DFT results

Formula	Space group	Theory	Remark	Effective mass of electrons [m0]
As1 K1 Li2	R-3m	vdW-DF2	-	0.16
Cs2AgI	P4/mmm	MGGAC	-	0.48
Al2 N3 Sc1	I-4m2	BEEF-vdW	-	0.50
ordered Cs0.5Rb0.5VN2	F-43m	DFT-r2SCAN	-	0.26
In2 S1 Se1 Te1	Cm	DFT-r2SCAN	-	0.17
ordered K0.5Rb0.5Te0.5Se0.5	P3m1	N12-SX	-	0.26
Sc2InGaO6	P-3m1	vdW-DF-C09	-	0.28
ordered In0.4Ga0.2Al0.4N	I-4m2	OFR2	-	0.14
Cd4SnSiO8	P2/m	DFT (LDA)	-	0.17
Mg4 S3 Te3 Zn2	P1	DFT (LDA)	-	0.17
ordered Cs0.5Na0.5MgSb0.5As0.5	Imm2	r²SCAN+rVV10	-	0.17
In4 S1 Sb4 Zn1	R3m	DFT-HSE06	doubtful: the gap is so narrow that the bands may be inverted	0.04
Pb2Cl5F	I4mm	DFT-PBEsol	-	0.36
Cd1 Pb4 Se5	R-3m	DFT-PBEsol	doubtful: the gap is so narrow that the bands may be inverted	0.11
NaLiTe	P-62m	N12	-	0.19
In1 Na1 Se3 Zr1	P21/m	r²SCAN+rVV10	-	0.82
ordered MgSn0.5Si0.5O3	C2/m	DFT-r2SCAN	-	0.36
MgCu2ZrTe4	I-42m	DFT-PBEsol	-	0.44
ordered In0.5Ga0.5B2N3	Cm	DFT-PBEsol	-	0.41
Cs1 Pb1 Se3	P-1	DFT-PBEsol	doubtful: two programs disagree under PBEsol	0.36
ordered Ga0.25Al0.75As0.5P0.25Sb0.25	Pm	HISS	-	0.14
Ge3 O8 Zn2	C2/m	DFT (LDA)	-	0.26
ordered Ta0.75Nb0.25CoSi	P-43m	M06-SX	-	1.06
Br3 Cl1 Cs1 Mg1 Rb1	Imm2	r²SCAN+D3(BJ)	-	0.38
Mg1 Mn2 Se2 Te1	Imm2	r²SCAN+rVV10	not the ground state	1.54
I3 Na1 V1	P63/mmc	DFT-r2SCAN	not the ground state	1.45
ordered In0.2Al0.8P	Imm2	DFT-HSE06	doubtful	0.34
ordered Lu2Se2.5S0.5	Pm	LMBJ	-	0.70
Bi1 Cd1 I1 S2	C2/m	DFT (LDA)	-	0.26
ordered BSi1.5Ge0.5P	C2	DFT-r2SCAN	doubtful	0.33
Au2 Ge1 S3	Cmc21	DFT-PBEsol	-	0.38
HgGa2Se2	R-3m	DFT-HSE06	doubtful: it relaxed to a cell whose proportions differ from the given one's by over 8%	0.18